DFT results

rev-vdW-DF2 gives CH2CHCHCH* + O* → CH2CHCCH* + OH* on Ir(100) a C-H distance in the transition state (breaking bond) of 1.47 Å, a H-O distance in the transition state (forming bond) of 1.24 Å, a magnitude of the transition state's imaginary frequency (rigid slab) of 1549 cm-1, a net Bader charge on the adsorbate in the transition state of -0.95 e and a zero-point correction to the forward barrier of -0.18 eV.